Within GGA-PBEsol, ZrZn2Ga (space group P4/mmm) is found to have an elastic Debye temperature of 410.1 K.
Experiment gives CdTe (F-43m) a Debye temperature of 160 K (calorimetric, limit T to 0 K). hexagonal CdTe (relaxed from Cmc2_1) was studied in LDA, where its elastic Debye temperature equals 163.5 K.
ordered Sc0.75Ga0.25N (space group Pmmm) was studied in GGA-PBEsol, where its elastic Debye temperature equals 793.5 K.
Within GGA-PBE, ordered ZnSe0.5Te0.5 (space group P3m1) is found to have an elastic Debye temperature of 236.8 K.
Within r²SCAN, GaIn3P2As2 (space group R3m) is found to have an elastic Debye temperature of 294.3 K.
ordered In0.5Ga0.5N (space group P-4m2) was studied in GGA-PBE, where its elastic Debye temperature equals 463.4 K.
Experimentally, BN (P63mc) has a Debye temperature of 1400 K (wurtzite, 300 K). wurtzite BN was studied in GGA-PBE, where its elastic Debye temperature equals 1893 K.
BaPbZr2O6 (space group Pmm2) was studied in GGA-PBEsol, where its elastic Debye temperature equals 431.7 K.
Al2YScN4 (space group P-42m) was studied in GGA-PBEsol, where its elastic Debye temperature equals 494.1 K.
Within GGA-PBEsol, Hf2Li (space group I4/mmm) is found to have an elastic Debye temperature of 211.8 K.
Within LDA, monoclinic ZrO2 is found to have an elastic Debye temperature of 581.5 K.
AlGa2P3 (space group I-4m2) (lattice fixed to that of Ga2AlAs3) was studied in r²SCAN, where its elastic Debye temperature equals 455.0 K.
K2Pb2PSb (space group P3m1) was studied in rev-vdW-DF2, where its elastic Debye temperature equals 157.7 K.
Within PET-MAD-S 1.6 (machine-learned potential), ordered Si0.5Ge0.125Sn0.375 (space group P2) is found to have an elastic Debye temperature of 316.2 K.
TiSnSrBaO6 (space group Pmm2) was studied in LDA, where its elastic Debye temperature equals 557.0 K.
Within GGA-PBE, GaIn2P3 (space group P3m1) is found to have an elastic Debye temperature of 322.2 K.